Computed values

CoNiZnGe in F-43m by HSE06 (remark: doubtful: it includes the strain energy of another functional's geometry) => formation energy per atom -0.24 eV atom⁻¹
cubic AuYCaGe in F-43m, No. 216 by r2SCAN+SOC => DOS near E_F (about ±0.2 eV) 0.266 states/eV per atom, average Fermi velocity 4.494 10⁵ m/s
Rh4CoNi4 in I4/mmm by PET-OMat-S (machine-learned potential) => frequency of the lowest Γ-point optical mode (negative values denote imaginary frequencies) 122.7 1/cm
NpAsTe in P4/nmm by PBEsol => length of lattice vector a 4.055 angstrom, lattice constant c 8.694 angstrom [expt.: a = 4.23, c = 8.982 Å (ZrSiS type)]